First-principles data

r2SCAN with hybrid band edges predicts that the a-Al0.8Mg0.2O0.85N0.37–4H-SiC interface (remark: a learned potential made the glass; this method failed a lab check: barrier for electrons) has a conduction-band offset ΔEc (Al0.8Mg0.2O0.85N0.37 relative to 4H-SiC) of 0.547 eV.
r2SCAN+rVV10 predicts that a VTc (110) [Pm-3m]/AgAlO2 (10-10) [P63/mmc] junction (remark: this method failed a lab check: work of separation) has an interface separation energy of 2.67 J/m2.
r2SCAN+rVV10 gives a ZrTe3 (001) [P21/m]/PbTiO3 (100) [P4mm] junction (remark: this method failed a lab check: work of separation) an interface separation energy of 0.418 J/m2.
r2SCAN+rVV10 predicts that a Cu2ZnSiS4 (010) [Pmn21]/Hf2N2S (0001) [P-3m1] junction has an interface separation energy of 1.04 J/m2, a minimum interfacial distance of 1.97 Å and an interfacial dipole of -0.128 eV.
r2SCAN+rVV10 with HSE06 band edges gives Fm-3m CaO(100) on Fm-3m CaF2(111) an Ev(CaO) - Ev(CaF2) of 4.17 eV and an Ec(CaO) - Ec(CaF2) of -0.00972 eV.
r2SCAN+rVV10 gives a SrTiO3 (100) [Pm-3m]/AlSb (100) [F-43m] junction an interface separation energy of 1.55 J/m2, a minimum interfacial distance of 1.85 Å and an interfacial dipole of -0.883 eV.
HSE06 + SOC predicts that the Zn0.625Cd0.375S0.5625Se0.4375/In0.1875Al0.4375Ga0.375As0.6875P0.3125 heterojunction on a (110) GaAs substrate has an Ev(Zn0.625Cd0.375S0.5625Se0.4375) - Ev(In0.1875Al0.4375Ga0.375As0.6875P0.3125) of -0.961 eV, a calculated band gap Eg of Zn0.625Cd0.375S0.5625Se0.4375 of 2.27 eV and a calculated band gap Eg of In0.1875Al0.4375Ga0.375As0.6875P0.3125 of 1.95 eV.
r2SCAN+rVV10 predicts that a Sr2ZnN2 (110) [I4/mmm]/Al2O3 (01-12) [R-3c] junction has an interface separation energy of 1.30 J/m2, a minimum interfacial distance of 2.03 Å and an interfacial dipole of -2.07 eV.
r2SCAN+rVV10 predicts that a Na (110) [Im-3m]/Sc3InN (110) [Pm-3m] junction has an interface separation energy of 0.953 J/m2, a minimum interfacial distance of 2.63 Å and an interfacial contact potential of 0.0190 eV.
DFT (r2SCAN) gives rhombohedral Li2ThPt2 (No. 166) a mean atomic volume of 18.4 Å^3/atom.
r2SCAN+rVV10 gives F-43m CdSe(110) on Pm-3m BaSnO3(110), fit 4 an interface separation energy of 0.533 J/m2, a minimum interfacial distance of 1.79 Å and an interfacial dipole of -0.188 eV.
DFT (r2SCAN) gives Si (001) with a Ca5Si3 overlayer an interfacial energy of 0.267 J/m2.
DFT (r2SCAN) predicts that ScZrN2 (R-3m) has a magnetic moment per atom of 0.00 μ_B/atom.
r2SCAN+rVV10 predicts that a Li2AgSb (110) [F-43m]/InSb (110) [F-43m] junction has an interface separation energy of 1.12 J/m2, a minimum interfacial distance of 2.83 Å and an interfacial dipole of 0.0456 eV.
r2SCAN+rVV10 predicts that a VIr3 (111) [Pm-3m]/ZrRh3 (111) [Pm-3m] junction has an interface separation energy of 5.79 J/m2, a minimum interfacial distance of 2.61 Å and an interfacial contact potential of 0.849 eV.
r2SCAN with HSE06 band edges gives Sr3Nb on amorphous ZrO2 (remark: a learned potential made the glass; doubtful) a p-SBH of 4.36 eV.